Simulation summary

Compound  Space group  Theory  ΔH_f [eV per atom]
triclinic Cr8Cu7SbO32  P-1  r2SCAN+U  -1.40
monoclinic HgCu2GeTe3S  Cm  r2SCAN+rVV10  -0.17